{"compound": "4H-SiC", "system": "vanadium replacing Si paired with a Si monovacancy, energetically preferred configuration in each charge state", "method": "hybrid DFT (HSE06)", "remark": "the spin is unsure; not checked against measurements", "(-1/-2) charge transition level above the VBM at -1.5% hydrostatic volume change [eV]": 2.398, "(-1/-2) charge transition level above the VBM at +1.5% hydrostatic volume change [eV]": 2.392, "ε(-1/-2) − E_VBM at -2% biaxial (001) strain [eV]": 2.491, "ε(-1/-2) − E_VBM at +2% biaxial (001) strain [eV]": 2.142, "Fermi level above E_V at which the stable charge state changes between -1 and -2, for the lowest-energy defect orientation at -1% strain under uniaxial stress along [100] [eV]": 2.348, "Fermi level above E_V at which the stable charge state changes between -1 and -2, for the lowest-energy defect orientation at +1% strain under uniaxial stress along [100] [eV]": 2.336}